formula  symmetry  system  functional  remark  result
transition state of the gas-phase ligand exchange Mo(N(CH3)2)4 + BH3 → MoH(N(CH3)2)3 + BH2N(CH3)2  -  step 2 of 2 along the singlet reaction coordinate  ωB97X-D3(BJ)  -  B-N distance (bond that the reaction forms) 1.40 Å; B-N Mayer bond order (bond that the reaction forms) 1.32
gas-phase ion-pair formation e⁻ + BCl2(dmp) → BCl(dmp)⁺ + Cl⁻ + e⁻  -  dmp: 3-dimethylaminopropyl  ωB97M-V//ωB97X-D3(BJ)  not checked against measurements  thermochemical threshold energy at 0 K 6.06 eV
Ni(CO)4 adsorbed on α-cristobalite SiO2(101) with 4.9 single silanols per nm²  -  coverage 0.61 per nm², intact  r2SCAN+rVV10  -  shortest hydrogen bond (O-H···O, from the surface's H to the acceptor) 2.27 Å
LuPtGa  Pnma, orthorhombic  DFT-r2SCAN optimised structure, b0 < a0 < c0  hybrid DFT (HSE06)  -  mean Fermi velocity 6.89 ×10⁵ m/s